First-principles data

| Formula | Case | Method | Remark | Relative energy with respect to the ferroelectric Pca2_1 film [meV per formula unit] |
|---|---|---|---|---|
| polar orthorhombic (Pca21) ZrO2 with Ti on 6.25% of the cation sites | clamped to the polar phase's (111) plane at +2% biaxial strain, in its own lowest orientation, one quasi-random Zr30Ti2O64 cell | PBEsol | not checked against measurements | 0.0 |
| centrosymmetric orthorhombic (Pbcn) HfO2 with Ce dopants on 6.25% of the metal sites | epitaxially strained to the (001) plane of the polar phase at -3% biaxial strain, in its own lowest-energy orientation, single Hf30Ce2O64 SQS | HSE06 on r²SCAN+rVV10 geometries | not checked against measurements | -75.5 |
| Sc-doped antipolar orthorhombic Pbca ZrO2 with 6.25% Sc on the cation sites and 1.56% charge-compensating O vacancies on the O sites | epitaxially strained to the (111) plane of the polar phase at +1% biaxial strain, in its own lowest-energy orientation, single Zr30Sc2O63 SQS | r2SCAN | not checked against measurements | -2.7 |
| Gd-doped polar orthorhombic Hf0.5Zr0.5O2 (Pca2₁) with Gd on 6.25% of cation sites and charge-compensating vacancies on 1.56% of O sites | epitaxially strained to the (111) plane of the polar phase at +1% biaxial strain, in its own lowest-energy orientation, single Hf15Zr15Gd2O63 SQS | PBEsol | not checked against measurements | 0.0 |